First-principles data

Formula, System, Method, Remark, Result
isolated system of one neutral chromium atom and one neutral tellurium atom, "lowest state found, φ defined by V(r) = (Z_1Z_2e²/4πε_0r)φ(r)", scalar-relativistic r2SCAN, not checked against measurements, screening function at an interatomic distance of 0.7 Å 0.0246; screening function at an interatomic distance of 0.8 Å 0.0176; screening function at an interatomic distance of 0.9 Å 0.0129; screening function at an interatomic distance of 1 Å 0.00948; screening function at an interatomic distance of 1.1 Å 0.00684; screening function at an interatomic distance of 1.2 Å 0.00489
isolated system of one neutral magnesium atom and one neutral titanium atom, "lowest state found, φ defined by V(r) = (Z_1Z_2e²/4πε_0r)φ(r)", scalar-relativistic r2SCAN, not checked against measurements, screening function at an interatomic distance of 0.15 Å 0.369; screening function at an interatomic distance of 0.2 Å 0.282; screening function at an interatomic distance of 0.25 Å 0.221; screening function at an interatomic distance of 0.3 Å 0.180; screening function at an interatomic distance of 0.35 Å 0.150; screening function at an interatomic distance of 0.4 Å 0.120